Formula, System, Functional, Remark, Result
"a-O-Hf-Si (16.7 at.% Hf and 16.7 at.% Si, balance O)", "Ba at the Hf position, mean value for the sites sampled", HSE06, this method missed its lab check; a learned potential made the glass; only 2 of 6 sites gave a value, "unrelaxed charge transition level from E_VBM, -2 → -1 in the -2 geometry 0.65 eV; vertical trap depth below the conduction band edge for q = -2 → -1 5.26 eV"
"a-O-Zr (33.3 at.% Zr, balance O)", "interstitial H atom, mean value for the sites sampled", HSE06, this method missed its lab check; a learned potential made the glass, "unrelaxed charge transition level from E_VBM, -1 → 0 in the -1 geometry 0.35 eV; vertical trap depth below the conduction band edge for q = -1 → 0 4.86 eV"
"a-O-In-Ga-Zn (14.3 at.% In, 14.3 at.% Ga and 14.3 at.% Zn, balance O)", "Cr at the In position, mean value for the sites sampled", HSE06, this method missed its lab check; a learned potential made the glass; only 3 of 6 sites gave a value, "unrelaxed charge transition level from E_VBM, +1 → +2 in the +1 geometry -0.14 eV; vertical trap depth below the conduction band edge for q = +1 → +2 2.89 eV; unrelaxed charge transition level from E_VBM, +1 → 0 in the +1 geometry 2.45 eV; vertical trap depth below the conduction band edge for q = +1 → 0 0.21 eV"
"a-O-La (40 at.% La, balance O)", "Pt at the La position, mean value for the sites sampled", HSE06, this method missed its lab check; a learned potential made the glass, "unrelaxed charge transition level from E_VBM, -1 → 0 in the -1 geometry 0.64 eV; vertical trap depth below the conduction band edge for q = -1 → 0 4.10 eV; unrelaxed charge transition level from E_VBM, -2 → -1 in the -2 geometry 0.72 eV; vertical trap depth below the conduction band edge for q = -2 → -1 4.03 eV; unrelaxed charge transition level from E_VBM, -2 → -3 in the -2 geometry 3.51 eV; vertical trap depth below the conduction band edge for q = -2 → -3 1.23 eV"
"a-O-Al (40 at.% Al, balance O)", "Ni at the Al position, mean value for the sites sampled", HSE06, this method missed its lab check; a learned potential made the glass; only 1 of 6 sites gave a value, "unrelaxed charge transition level from E_VBM, 0 → +1 in the 0 geometry -0.21 eV; vertical trap depth below the conduction band edge for q = 0 → +1 5.76 eV"
"a-O-Hf (33.3 at.% Hf, balance O)", "Sc at the Hf position, mean value for the sites sampled", HSE06, this method missed its lab check; a learned potential made the glass, "unrelaxed charge transition level from E_VBM, 0 → -1 in the 0 geometry 2.82 eV; vertical trap depth below the conduction band edge for q = 0 → -1 2.83 eV"